Simulation summary

We ran r²SCAN on CoPd4Ni2Cu (space group P4mm) (-1% biaxial strain in the (001) plane) and found that its near-Fermi-level density of states (DOS, window half-width ≈ 0.2 eV) is 0.939 states/eV per atom, its spin polarization near the Fermi level is -66.34 %, its largest atomic spin magnetic moment is 2.182 μ_B, its strain energy is 1.345 meV per atom and its ⟨σ∥⟩ (tension positive) is -1.913 GPa.
We ran optB86b-vdW on Ta3TiC2Si2 (space group P3m1, no. 156) and found that its near-Fermi-level density of states (DOS, window half-width ≈ 0.2 eV) is 0.412 states/eV per atom.
We ran LAK on SrAu2 (space group P6/mmm, no. 191) (on the lattice of BaAu2) and found that its near-Fermi-level density of states (DOS, window half-width ≈ 0.2 eV) is 0.294 states/eV per atom and its mean magnitude of the group velocity on the Fermi surface is 8.572 10⁵ m/s.
We ran TM on Ti2NiAl3 (space group R-3m) (on the lattice of Hf2NiAl3) and found that its near-Fermi-level density of states (DOS, window half-width ≈ 0.2 eV) is 1.067 states/eV per atom and its largest atomic spin magnetic moment is 0.005 μ_B.